Simulation summary

When the band of the rock of CH3 bonded to Si (mixed with the antisymmetric Si-C stretch of CH3 bonded to Si; the 3rd highest in wavenumber of 3 such; 2 modes per cell) at the reacting site after the step N-H* + SiMe3(NMe2) → N-SiMe3* + HNMe2 on α-cristobalite SiO2(101) with 4.9 NH2 per nm² (1.6 nm² cell) is calculated with DFT (PBEsol) (remark: not checked against measurements; one of several forms of this termination; the product may have lower forms), the IR intensity per cell with the field normal to the surface is 0.4 km/mol.

We ran DFT (PBEsol) on the band of the wag of SbH2 bonded to Si (mixed with the motion of the slab's own bonds; one mode per cell) at the reacting site after the step SbH3(g) → SbH2* + H* (at two bonded surface atoms (bare Si and bare Si)) on otherwise H-covered Si(110) (1.3 nm² cell) (remark: not checked against measurements; the product may have lower forms) and found that its IR intensity per cell with the field normal to the surface is 3.7 km/mol.

When the band of the symmetric Hf-O stretch of O bonded to C and Hf (one mode per cell) at the reacting site after the step N-H* + Hf(OMe)4 → N-Hf(OMe)3* + MeOH on β-phase Si3N4 (0001) surface with areal densities of 6.0 NH2/nm² and 6.0 NH/nm² (in-plane cell area of 1.5 nm²) is calculated with DFT (PBEsol) (remark: not checked against measurements; the product may have lower forms; less sure, as it couples to atoms that were held), the IR intensity per cell with the field normal to the surface is 12 km/mol.